Simulation summary

r²SCAN run on P4S14 (space group P-1, #2) finished: heat of formation = -0.13 eV per atom
r²SCAN run on CaGe3 (space group I4/mmm, #139) finished: magnetic moment per atom = 0.00 μ_B/atom